According to HSE06 ΔSCF on r²SCAN+rVV10 geometries, a C atom (in C3H8N; bonded to 3 H and C) of the adsorbed product of the step Hf(NEtMe)4 → Hf(NEtMe)3* + NEtMe* on bare α-quartz SiO2(0001), closed by siloxane bridges (coverage 0.70 per nm²) (remark: not checked against measurements; the product may have lower forms) has a shift in C 1s binding energy from that of C bonded to 3 H and another C in tetrakis(ethylmethylamino)hafnium vapour of 0.80 eV.

According to r²SCAN ΔSCF on r²SCAN+rVV10 geometries, a C atom (bonded to N and 3 C) of intact adsorbed tBuNH2 on amorphous HfO2 with 6.7 OH groups/nm² (surface concentration Γ = 0.84 nm⁻²) (remark: not checked against measurements; one small patch, and a learned potential made the glass) has a core-level C 1s binding-energy shift (relative to C bonded to N and 3 C in gaseous tBuNH2) of -0.46 eV, an initial-state part of the C 1s shift (relative to C bonded to N and 3 C in gaseous tBuNH2) of 0.68 eV and a final-state (screening) part of the C 1s shift (relative to C bonded to N and 3 C in gaseous tBuNH2) of -1.14 eV.

According to r²SCAN ΔSCF on r²SCAN+rVV10 geometries, a C atom (in C9H24HfN3; bonded to 3 H and N; one of 3 alike) of the adsorbed product of the step O-H* + Hf(NEtMe)4 → O-Hf(NEtMe)3* + HNEtMe on hydroxylated monoclinic ZrO2(-111) surface (4.5 bridging OH/nm²) (surface concentration Γ = 0.75 nm⁻²) (remark: not checked against measurements; the product may have lower forms) has a core-level shift of C 1s, referenced to C bonded to 3 H and N in isolated Hf(NEtMe)4, mean of 4 such atoms of -0.52 eV, an initial-state part of the C 1s shift relative to C bonded to 3 H and N in gaseous Hf(NEtMe)4, a mean over 4 such atoms of 0.25 eV and a C 1s CLS final-state contribution (ref. C bonded to 3 H and N, gaseous Hf(NEtMe)4, mean over 4 such atoms) of -0.77 eV.